Computed values

HfV3P2 (I4mm), +1.5% biaxial strain in the (110) plane by HISS -> average DOS within approximately ±0.2 eV of the Fermi level 0.426 states/eV per atom, total energy per atom referenced to zero strain 9.764 meV/atom, average in-plane stress (tensile positive) 7.314 GPa
ScIn2GaN4 (Pmm2) by HSE06 -> lowest optical phonon frequency at Γ (imaginary shown as negative) -117.7 cm-1
ditantalum silicide (Ta2Si) (I4/mcm) by HISS (remark: without LO-TO splitting) -> highest optical phonon frequency at Γ 451 cm-1
Hf2N2Se (P63/mmc) by PET-OMat-S (machine-learned potential) (remark: without LO-TO splitting) -> highest optical phonon frequency at Γ 641 cm-1
Cr2SnGe3 (Amm2) by HSE06 -> v_t (polycrystal) 3.575 km s⁻¹, elastic-constant Debye temperature T_D 480.6 K
CuPb2As3 (Cc), -1.5% biaxial strain in the (010) plane by LDA -> average DOS within approximately ±0.4 eV of the Fermi level 0.260 states/eV per atom, total energy per atom referenced to zero strain 3.570 meV/atom, average in-plane stress (tensile positive) -1.415 GPa
Ca6ZrSe2S6 (Fm-3m) by HISS+SOC -> calculated electronic band gap 3.48 eV
Zr3AgZn2 (P4mm) by PBEsol -> mean atomic volume 18.5 Å3/atom
Cd3HgSe4 (I-42m) by r2SCAN0 -> calculated electronic band gap 1.95 eV
Co9AlGa2 (Immm) by r2SCAN -> mean atomic volume 11.4 Å3/atom
Fe4SbAs (Imma) by N12 (remark: doubtful: it relaxed to a cell whose proportions differ from the given one's by over 8%) -> magnetization M 1.01 Bohr magnetons per atom
InAl5P3N3 (P3m1) by PET-MAD-S 1.6 (machine-learned potential) -> enthalpy of formation -0.68 eV per atom